DFT results

Compound  Symmetry  Case  Functional  Remark  Energy of substitution [eV]
HfPd3Te7Se  P3m1  Br substituting for Te (site 2 of 7), 1 in 21  rVV10  -  -0.67
Ag₂Te₂S  P1̄  substitutional bismuth impurity at the tellurium site (next to 3 Ag and 1 Te), 1 in every 12 substituted  optPBE-vdW  doubtful: it includes the strain energy of another functional's geometry  0.26
NiAl2  I4/mmm  Si substituting for Al (10-fold site), 1 in 20  r2SCAN+SOC  -  -0.02
BiNbO₄  C2/c  substitutional tin impurity at the niobium site, 1 in every 4 substituted  rMS-RPBEl  doubtful: it includes the strain energy of another functional's geometry  5.75
SrBi₂O₆  P3̄1m  substitutional ruthenium impurity at the bismuth site, 1 in every 6 substituted  SevenNet-0+D3(BJ) (machine-learned potential)  -  0.07
Au4In5Sn3  Cm  Ga substituting for In (site 3 of 5), 1 in 15  PET-MAD-S 1.6 (machine-learned potential)  -  0.20
La₈Ge₅Bi  I4̄  substitutional tin impurity at the germanium site (site 1 of 2), 1 in every 10 substituted  PET-MAD-S 1.6 (machine-learned potential)  -  0.28
Tl₂Pd₃Se₄  Fmmm  substitutional indium impurity at the thallium site, 1 in every 8 substituted  LDA  doubtful: it includes the strain energy of another functional's geometry  0.25
A15 Nb₃Sn  Pm3̄n  substitutional tantalum impurity at the niobium site, 1 in every 24 substituted  SevenNet-0 (machine-learned potential)  -  0.11
Cu2Sb-type MnAlGe  P4/nmm  Hg substituting for Al, 1 in 8  LDA  doubtful: it includes the strain energy of another functional's geometry  1.23
LaRu₂AlO₆  Pmn2₁  substitutional hafnium impurity at the lanthanum site, 1 in every 4 substituted  N12  doubtful: it includes the strain energy of another functional's geometry  -0.55
MgAu₆Ag  P6̄m2  substitutional cadmium impurity at the gold site (site 2 of 2), 1 in every 18 substituted  MS2  doubtful: it includes the strain energy of another functional's geometry  -0.10
Sn₅Ge₇  P4̄m2  substitutional gallium impurity at the germanium site (site 4 of 4), 1 in every 14 substituted  r²SCAN  -  -0.04
HfPd₆Ag  P4/mmm  substitutional copper impurity at the silver site, 1 in every 4 substituted  HSE06  doubtful: it includes the strain energy of another functional's geometry  -0.01
Au₁₃Cu₂  P1̄  substitutional indium impurity at the gold site (site 6 of 7), 1 in every 26 substituted  r2SCAN+SOC  doubtful: it includes the strain energy of another functional's geometry  -0.53
Ti3AlC2  P63/mmc  Sb substituting for Al, 1 in 8  HSE06  -  -0.58
InBiO4  Cmmm  S substituting for O (next to 2 Bi and 1 In), 1 in 16  GGA-PBEsol  -  2.66
Sc2FeSi2  C2/m  Pb substituting for Si (3-fold site), 1 in 12  HSE06  -  2.79
ScBr3  -  O substituting for Br in a sheet, 1 in 24  GGA-PBEsol  -  0.36
Y₂Pt₃AlGe₄  P4̄m2  substitutional lead impurity at the germanium site (site 3 of 3), 1 in every 16 substituted  GGA-PBEsol  -  1.63
rhombohedral Al4C3  R-3m  Se substituting for C (5-fold site), 1 in 27  GGA-PBEsol  -  2.51
SrMg₂CrN₄  Pmn2₁  substitutional sulfur impurity at the nitrogen site (site 1 of 3), 1 in every 16 substituted  LDA  doubtful: it includes the strain energy of another functional's geometry  0.09
Sn2Ge3Si7  Cm  Al substituting for Ge (next to 2 Ge and 2 Si), 1 in 9  r²SCAN  -  0.35
RhIn₂S₄  Imma  substitutional nitrogen impurity at the sulfur site (next to 3 In and 1 Rh), 1 in every 16 substituted  r2SCAN+SOC  doubtful: it includes the strain energy of another functional's geometry  1.79